DFT results

HSE06 predicts that the Hf self-interstitial (Hfᵢ) in monoclinic hafnia (charge -1, spin 1/2, about C1 symmetry, nucleus: Hf with 7 O at 2.04 to 2.25 Å, 5.16 Å from the atom with the most spin) (remark: hardly checked against measurements for such a metal; the orbital term is left out, and may be large; the isotropic part lacks core polarization) has a hafnium-177 hyperfine interaction tensor eigenvalue closest to zero of 19.0 MHz, an intermediate-magnitude principal value of the ¹⁷⁷Hf hyperfine tensor of 19.5 MHz and a largest-magnitude principal value of the ¹⁷⁷Hf hyperfine tensor of 20.6 MHz.